Simulation summary

* TlVO2(TeO3) (Pna21): r2SCAN volume 15.6 Å3/atom